DFT results

tetragonal Ca₂RhIn₈ [P4/mmm, tetragonal] was studied in r²SCAN, where its g(EF) equals 0.37 per eV per atom.
Within r2SCAN+rVV10, rhombohedral Tl₃VSb₃Se₈ [R3̄m, rhombohedral] is found to have a g(EF) of 0.21 per eV per atom.
GdOsB4 [Pbam] was studied in r²SCAN, where its g(EF) equals 0.14 per eV per atom.
Within r²SCAN, tetragonal Sc₄SiTe₃ [I4/mmm, tetragonal] is found to have a g(EF) of 0.47 per eV per atom.
ThSe [Pm-3m] was studied in r²SCAN, where its g(EF) equals 0.41 per eV per atom.
Within r2SCAN+rVV10, Zr2As5 [Cmcm] is found to have a g(EF) of 0.36 per eV per atom.
Within r²SCAN, orthorhombic YPtAl₂ [Cmcm, orthorhombic] is found to have a g(EF) of 0.33 per eV per atom.
cubic Cu₂PdIn [F4̄3m, cubic] was studied in r²SCAN, where its g(EF) equals 0.32 per eV per atom.
rhombohedral V₇W [R3̄m, rhombohedral] was studied in r²SCAN, where its g(EF) equals 1.18 per eV per atom.
Within r²SCAN, CaSc2MgZn4 [R-3m] is found to have a g(EF) of 0.51 per eV per atom.
Within r²SCAN, monoclinic Ca₃Si₂N₂ [P2₁/m, monoclinic] is found to have a g(EF) of 0.14 per eV per atom.
tetragonal Y₂Pt₄InAl₃ [P4̄m2, tetragonal] was studied in r²SCAN, where its g(EF) equals 0.53 per eV per atom.
hexagonal Ho₆MnBi₂ [P6̄2m, hexagonal] was studied in r2SCAN+rVV10, where its g(EF) equals 0.35 per eV per atom.
Within r²SCAN, Dy2Co3Ga9 [Cmcm] is found to have a g(EF) of 0.35 per eV per atom.
cubic ytterbium dihydride [Fm3̄m, cubic] was studied in r²SCAN, where its g(EF) equals 1.13 per eV per atom.
Zr2RuZn [P4/mmm] was studied in r²SCAN, where its g(EF) equals 0.33 per eV per atom.